Simulation summary

| compound | space group | case | method | remark | result |
|---|---|---|---|---|---|
| surface reaction SiClF3_ads → SiClF2_ads + F_ads on tetragonal MoSi2(110) terminated by both Mo and Si atoms | - | - | r2SCAN+rVV10//rev-vdW-DF2 | not checked against measurements | ΔEr (each adsorbed species calculated separately) -0.44 eV |
| aluminum antimonide | F-43m | Al PKA, 4 Sb nearest neighbours, 144-atom supercell, 0 K | r2SCAN molecular dynamics | not checked against measurements | ⟨Ed⟩ for any residual damage over 6 randomly chosen directions 13.2 eV; Ed,min for any persistent damage (lowest of 10 recoil directions) 7.24 eV; mean displacement threshold energy for Frenkel pair creation, pair not necessarily involving the primary knock-on atom, averaged over 6 random recoil directions 13.4 eV; lowest displacement threshold energy (Frenkel pair of any atom, not necessarily the PKA) among 10 directions 7.24 eV |
| non-crystalline Ga-Zn oxide of metal composition Ga:Zn = 1:2 | - | O atom (bonded to 1 Ga and 3 Zn; 3.56 Å from the defect) at an O vacancy holding one H (charge +1; as H on metal; the missing O was bonded to 1 Ga and 3 Zn; nearest metals Ga at 1.9 Å, Zn at 2.0 Å, Zn at 2.5 Å, Zn at 2.6 Å and Zn at 3.5 Å) | LAK on r2SCAN geometries | such values missed their lab check; a learned potential made the glass; the sign means little, as η is near 1 | ¹⁷O quadrupolar coupling constant C_Q 2.37 MHz |
| clean (110) surface of GaAs | - | C atom (bonded to H and 2 C, and to Ga of the surface) of intact adsorbed Pt(MeCp)Me3, adsorbed at an areal density of 0.74/nm² | r2SCAN ΔSCF on r2SCAN+rVV10 geometries | its lab check passed, but had no case like this; partly dissociated, with a bond stretched by over 18% | binding energy Eb of the carbon 1s level with respect to the vacuum level of the surface without adsorbates (calibrated to one measured line) 288.94 eV |
| bare monoclinic HfO2(-111) | - | Br atom (bonded to O of the surface) of reacted Br2 (split into Br (on Hf) and Br (on O)), coverage 0.76 per nm² | r2SCAN+rVV10 | other products may be lower | length of the Br-O bond to the substrate 1.82 Å; height relative to the topmost heavy atom of the surface before adsorption 1.7 Å |
| zinc-blende InP | F-43m | Mg on In's site next to a vacancy of P, charge +1, spin 1/2, about C3v symmetry, nucleus: In with 4 P at 2.55 to 2.59 Å, 4.02 Å from the atom with the most spin, mean of 6 alike | PBEsol on HSE06 geometries | this charge is never the stable one | spin-up minus spin-down electron count in the atom's Voronoi cell 0.006 electrons |
| gaseous RhF(CO)2 | - | name: dicarbonylfluororhodium | binary-encounter-Bethe (BEB) theory on G0W0 levels//ωB97X-D3(BJ) | not checked against measurements | total EI cross section (10 eV) 0.0413 Å²; total EI cross section (12 eV) 0.489 Å²; total EI cross section (15 eV) 1.52 Å²; total EI cross section (20 eV) 3.69 Å²; total EI cross section (30 eV) 7.53 Å²; total EI cross section (50 eV) 11.1 Å² |
| the gas-phase protolysis Ni(CH2CHCH2)Cp + CH3SH → Ni(CH2CHCH2)(CH3S) + CpH | - | - | ωB97X-D3(BJ) | - | R_Ni–C (reacting bond in reactant 1) 2.08 Å; Mayer bond order of the first reactant's reacting nickel–carbon bond 1.74; atomic charge of Ni in the first reactant from Hirshfeld population analysis 0.10 e; reacting H-S bond distance in reactant 2 1.34 Å; Mayer bond index for the H-S bond that reacts in the second reactant 0.98 |
| fluorinated β-Ga2O3(010), with 11.6 F per nm² | - | ligand transfer F* + PCl3 → Cl* + PFCl2, which hands Cl to a top Ga atom (originally bonded to 3 F and 2 O), 1.37 nm² cell | r2SCAN+rVV10 | this method missed its lab check on barriers; a more strongly bound state lies off this path; the surface is metastable, as it has a lower form | largest cumulative energy rise from any state to a later one on the reaction and desorption pathway 0.63 eV |
| diffusion of the pair of substitutional Zr and a vacancy on Si sites along the (211) twin boundary in C11b WSi2 | - | - | r²SCAN | not checked against measurements; may be too low, as the bulk's cell is small | point-defect segregation energy from bulk WSi2 (negative if exothermic) -3.28 eV |
| amorphous phase of LaAlO3 | - | one N2 molecule | r2SCAN+rVV10 | not checked against measurements; a learned potential made the glass; in some cells counted from a lower form of the glass | solution energy at the most stable site (relative to the free gas, negative if bound, median of 5 cells) 0.60 eV; dissolution energy at the most favorable site including zero-point energy (referenced to the free gas, negative for binding, median across 5 cells) 0.66 eV |
| surface reaction AlI3* → AlI2* + I* over Al3Sc(111) (Al/Sc termination) at an acac coverage of 2.5 per nm² | - | 2.03 nm² cell, acac: acetylacetonate | optB88-vdW//rev-vdW-DF2 | the same calculation in rev-vdW-DF2 missed its lab check on clean surfaces' barriers; the layer rearranges into a higher form than its reference, and a lower one may exist; an adsorbed state may be short-lived | energy barrier for the surface reaction from the adsorbed initial state 0.02 eV |
| the reactant complex of the gas-phase ligand exchange TaH3Br2 + BH3 → TaH4Br + BH2Br | - | singlet | PW6B95-D3(BJ)//ωB97X-D3(BJ) | not checked against measurements | H_rel (298 K, separated reactants as zero) -218.2 kJ mol⁻¹ |
| water-induced Ge–Si bond scission in aqueous Ge(SiH3)(OH)2-SiH3 (a molecular model of SiGe) | - | direct pathway with no adduct intermediate, in pure water, 6 extra water molecules treated explicitly | ωB97M-V/C-PCM//B3LYP-D4 | this method missed its lab check; in ωB97M-V/SMD it lies below a neighboring minimum, so is no barrier from that side | ΔG‡ of TS2 (2 H transfers) measured from the separated reactants at 25 °C 147.6 kJ mol⁻¹ |
| elementary step SiH3CH3* → SiH2CH3* + H* on the Cl-precovered (8.8 per nm²) Si-terminated RhSi(011) surface of MnP type, axes b < a < c | - | simulation cell of 1.58 nm² in the surface plane | r2SCAN+rVV10//rev-vdW-DF2 | the same calculation in rev-vdW-DF2 missed its lab check on clean surfaces' barriers | reverse barrier height, Eb,rev, from products at infinite separation on the surface 0.98 eV; transition-state energy referenced to the vapour-phase reactant -0.41 eV |
| rutile GeO2 | P42/mnm | Tc on Ge's site, charge 0, spin 3/2, about D2h symmetry, nucleus: Ge with 6 O at 1.88 to 1.90 Å, 3.45 Å from the atom with the most spin, mean of 4 alike | HSE | - | e²qQ/h of ⁷³Ge 15.8 MHz; EFG asymmetry parameter η 0.41; spin-up minus spin-down electron count in the atom's Voronoi cell 0.004 electrons; s-orbital spin population in the atom's PAW sphere 0.002 electrons; PAW-sphere p spin population of the atom 0.002 electrons; atomic d spin population ρd (PAW sphere) 0.001 electrons |
| amorphous phase of In-Ga-Zn-O with 1:1:4 cation stoichiometry | - | O atom (bonded to 1 In and 3 Zn; 3.11 Å from the defect) at interstitial H (charge -1; as H on metal; nearest metals Zn at 1.6 Å, Ga at 2.2 Å, Ga at 2.6 Å, Ga at 3.0 Å and Zn at 3.1 Å) | r²SCAN | such values missed their lab check; a learned potential made the glass; usually not the lowest form at this charge; includes a lasting rearrangement of the glass | ¹⁷O quadrupolar coupling constant C_Q -3.64 MHz; EFG asymmetry parameter η 0.28 |
| amorphous phase of As2Se3 | - | reaction As-Se + HCl → As-Cl + H-Se of one molecule with one As-Se bond, scission of a representative 2.41 Å bond, with 3 Se around the attacked arsenic and 2 As subtending 93° at the leaving selenium | rev-vdW-DF2 on r2SCAN+rVV10 geometries | not checked against measurements; a learned potential made the glass | initial-state energy (molecule next to the bond) referenced to the free gas and the bare glass 0.77 eV |
| initially bare MgO(100), after replacing 5.7 O per nm² by 2 Br each | - | reaction O(surface) + 2 HBr(g) → 2 Br(surface) + H2O(g), lateral cell area of 1.41 nm² | HSE06//r2SCAN+rVV10 | not checked against measurements; a rebuilt layer, which a real surface needn't reach | mean energy change of the reaction on going from 2.8 nm⁻² to this coverage -0.62 eV |
| BN | F-43m | B on N's site, charge 0, spin 1, about Cs symmetry, nucleus: B with 3 N at 1.53 to 1.55 Å and 1 B at 1.73 Å, 1.73 Å from the atom with the most spin, mean of 2 alike | r2SCAN on HSE06 geometries | the ground state is unsure | CQ(¹¹B) 0.31 MHz; spin-up minus spin-down electron count in the atom's Voronoi cell 0.258 electrons |
| reaction Al(N(CH3)2)(Me-amd)* → Al(Me-amd)* + N(CH3)2* on Al-terminated Ni2Al3(10-11) | - | Me-amd: N,N'-dimethylacetamidinate | r2SCAN+rVV10//rev-vdW-DF2 | this method puts whole depositions too far uphill | ΔEr (each adsorbed species calculated separately) -0.26 eV |
| β-Si3N4 (10-10) with surface densities of 4.5 nm⁻² for NH2 and 4.5 nm⁻² for NH | - | C atom (in C5H7O2, which has no bond to the surface; bonded to H and 2 C) of reacted acetylacetone (enol) (split into C5H7O2 (with no bond to the surface) and H (on N)), adsorbed at an areal density of 0.76/nm² | r2SCAN ΔSCF on r2SCAN+rVV10 geometries | not checked against measurements; other products may be lower | ΔEB(C 1s) relative to gas-phase acacH (C bonded to H and 2 C) -2.06 eV; initial-state part of the C 1s shift (relative to C bonded to H and 2 C in gaseous Hacac) -0.85 eV; final-state (screening) part of the C 1s shift (relative to C bonded to H and 2 C in gaseous Hacac) -1.21 eV |
| dried amorphous SiO2 substrate with exposed, strained silicon sites and 1.4 × 10¹⁴ free OH groups per cm² | - | C atom (bonded to 3 H and C; one of 4 alike) of intact adsorbed Hf(NEtMe)4, adsorbed at an areal density of 0.69/nm² | PBEsol ΔSCF on r2SCAN+rVV10 geometries | not checked against measurements; one small patch, and a learned potential made the glass; the surface is metastable, as it has a lower form; at best metastable, as a reacted form is lower | C 1s binding energy shift relative to C bonded to 3 H and one C in gas-phase Hf(NEtMe)4 0.06 eV |
| saddle point for the gas-phase SnCl2 + SiH2Cl2 → Sn(SiHCl2)Cl + HCl silylation reaction | - | reaction path with 2S+1 = 1 | ωB97X-D3(BJ) | - | Sn-Cl distance (breaking bond) 2.71 Å; MBO of the breaking Sn–Cl bond 0.49; H-Si distance (breaking bond) 1.91 Å; MBO of the breaking H–Si bond 0.30; r_Sn–Si (forming bond) 2.80 Å; Sn–Si Mayer bond order (forming bond) 0.55 |
| the reactant complex of the gas-phase oxidative addition Pt(CH3)2 + SiHCl3 → PtH(SiCl3)(CH3)2 | - | singlet | r2SCAN-D4//ωB97X-D3(BJ) | not checked against measurements | H_rel (298 K, separated reactants as zero) -87.5 kJ mol⁻¹ |
| amorphous In-Zn oxide (In:Zn = 5:1) | - | H atom (of a hydroxyl; nearest O at 1.016 and 1.62 Å; its O has Zn at 2.09 Å (which has 4 O), In at 2.19 Å (5 O), In at 2.28 Å (5 O)) at interstitial H (charge -1; as a hydroxyl; nearest metals Zn at 2.5 Å, In at 2.7 Å, In at 2.9 Å, In at 2.9 Å and In at 3.1 Å) | r²SCAN | such values missed their lab check, which had only other elements; a learned potential made the glass; it may ionize in a larger cell; metals trap two of the electrons, and in HSE06 such forms are almost never as stable as charge +1; includes a lasting rearrangement of the glass | C_Q (e²qQ/h) of ²H 0.166 MHz; EFG asymmetry parameter η 0.03 |
| palladium silicide | P-62m | interstitial Mo (Mo_i) diffusion | r²SCAN | - | Bader atomic charge of molybdenum in the transition-state configuration 0.75 e; transition-state molybdenum magnetic moment 0.27 Bohr magnetons; relaxation volume at the saddle point 26.5 Å3; closest Mo-Si contact in the saddle-point configuration 2.39 Å; closest Mo-Pd contact in the saddle-point configuration 2.43 Å |
| gas-phase ligand exchange between ScBr3 and SiH2Cl2 to form ScHBr2 and SiHBrCl2 | - | - | CCSD(T)//ωB97X-D3(BJ) | not checked against measurements | enthalpy change of the reaction at 298 K 141.5 kJ mol⁻¹ |
| TaSi2 | P6222 | free-standing 1 nm diameter [0001] nanowire, 36 atoms per repeat, as Ta12Si24 | PBEsol on rescaled r2SCAN geometries | this method missed its lab check on elements' work functions; partly reconstructed from the ideal cut | workfunction ϕ 4.53 eV |
| a bilayer of GaSe-type Ga2SSe (S-Ga-Ga-Se from the bottom) on ZrS2 in AbC CbbC stacking | - | sites lettered from the bottom, anions in capitals, strained to a common lattice | optB86b-vdW | not checked against measurements | electrostatic potential jump from the vacuum below to the vacuum above 421.7 mV |
| layered hexagonal (held flat) GaN with Mg on 25% of the cation sites and Sn on 25% of the cation sites | - | stress-free, one quasi-random Ga24Mg12Sn12N48 cell | r2SCAN+rVV10 | not checked against measurements | a 3.476 Å; lattice constant c 4.612 Å |
| a-Si2N2O slab carrying 1.7 NH2, 3.4 OH and 3.4 NH per nm² of surface | - | etch step (*N)(*O)2Si(NH2) + HF(g) + NH3(g) → (*N)(*O)SiF(NH2) + *OH + NH3(g) (HF breaking the Si-O back bond, with NH3 as the proton's relay), at the Si atom initially bonded to two O (1.63, 1.64 Å) and two N (1.71, 1.72 Å), 1.63 Å bond cleaved, 1.18 nm² surface cell | HSE06-D3(BJ)//r2SCAN+rVV10 | one patch of a glass that a learned potential made; one site of one small amorphous model; the surface is metastable, as it has a lower form | theoretical thin-slab bandgap (before the etch step, surface states included) 5.19 eV; E_HOMO (slab, before reaction, vs. vacuum) -6.25 eV; vacuum-aligned LUMO level of the starting slab -1.06 eV |